formula & space group & system & method & result \\
\hline
tetragonal BaMn$_{2}$Ge$_{2}$ & I4/mmm & substitutional Y on the Ba site, 1 out of 5 & PBEsol+DMFT & largest lasting moment of a d shell in the paramagnet 2.732 μB; largest instantaneous moment of a d shell 3.106 μB \\
Mn$_{2}$Ga$_{2}$Si & - & film, in (0001) orientation,, thickness ≈ 10 Å, indices referred to the ordered cell, In substituted for the outermost Ga & PBEsol+DMFT & largest lasting moment of a d shell in the paramagnet 2.102 μB; largest instantaneous moment of a d shell 2.672 μB \\
monoclinic RhClI$_{2}$ & C2/m & two-dimensional (2D) nanosheet, 1-layer-thick film & PBEsol+DMFT & largest lasting moment of a d shell in the paramagnet 0.033 μB; largest instantaneous moment of a d shell 1.134 μB \\
Y2Co2Ga & Cmmm & (100) surface, 5.6 Å film & PBEsol+DMFT & largest lasting moment of a d shell in the paramagnet 0.557 μB; largest instantaneous moment of a d shell 1.480 μB; mass enhancement of the quasiparticles 1.587 \\
ZrVPt6 & P4/mmm & - & PBEsol+DMFT & largest lasting moment of a d shell in the paramagnet 1.558 μB; largest instantaneous moment of a d shell 2.289 μB \\
trigonal YNb$_{3}$Fe$_{8}$ & P3m1 & neutral interstitial N, 36-atom supercell & PBEsol+DMFT & largest lasting moment of a d shell in the paramagnet 1.248 μB; largest instantaneous moment of a d shell 2.177 μB \\
tetragonal FePt$_{4}$Ni$_{4}$ & I4/mmm & (100) surface plane, 7.8 Å thick & PBEsol+DMFT & largest lasting moment of a d shell in the paramagnet 2.760 μB; largest instantaneous moment of a d shell 2.933 μB \\
ScFeZn4 & F-43m & neutral Zn-on-Fe antisite, 24-atom cell & PBEsol+DMFT & largest lasting moment of a d shell in the paramagnet 0.455 μB; largest instantaneous moment of a d shell 1.836 μB \\